Simulation summary

Nb3VO8 (#6); SevenNet-l3i5 (machine-learned potential) (remark: doubtful: the cell and its end members may not have kept one structure); mixing energy relative to VO2 and NbO2 in the Pnma structure: -97.42 meV/atom
NbV3O8 (#6); HSE06 (remark: doubtful: it includes the strain energy of another functional's geometry); mixing energy relative to VO2 and NbO2 in the Pnma structure: -99.36 meV/atom